Formula & System & Theory & Net magnetic moment [μB/atom] \\
\hline
CuNi3 & (111) film, about 8 Å thick, with Ag for the outermost Cu & r2SCAN meta-GGA & 0.5 \\